crystal	space group	case	method	remark	result
Ti4SSe7	Pm	P substituting for Se (site 7 of 7), 1 in 28	PBE+D3(BJ)	-	substitution energy E_sub 1.1 eV
AgAl	#141	-	WC	-	average DOS within approximately ±0.2 eV of the Fermi level 0.355 states/eV per atom; Fermi velocity averaged over the Fermi surface 10.33 10⁵ m/s
K3S2O	#143	-	GGA-PBE	doubtful	orientationally averaged effective hole mass (harmonic average) 3.685 mₑ
ordered K1.5Na0.5Se	#115	-	B3LYP	-	calculated bandgap energy 3.3 eV